Computed values

single I dopant replacing a host atom 2.2 Å under the Rh(111) surface / r2SCAN+rVV10 on rescaled rev-vdW-DF2 geometries (remark: the same calculation in rev-vdW-DF2 missed its lab check on pure metals; the slab may have a lower magnetic state) / substitutional formation energy E_f (μ_I from gaseous HI minus 1/2 H2, μ_Rh from bulk solid Rh) 2.34 eV / energy of the impurity at this site relative to the same kind of site 4.3 Å deep (negative means more stable here) -0.14 eV
Ru_Al defect 4.4 Å beneath the Al/Ir-terminated (110) surface of IrAl / rev-vdW-DF2 (remark: this method missed its lab check on pure metals) / substitution energy of Ru for Al relative to bulk Ru and bulk Al 4.08 eV